Calculated properties

## Ga2PBr, sheet
PBE+D3(BJ) results
calculated Eg: 0.00 eV

## Al4Ti8CN3 (P-3m1), under biaxial strain of +0.75% in the (10-10) plane
GGA-PBE results
volume per atom: 13.6 Å3/atom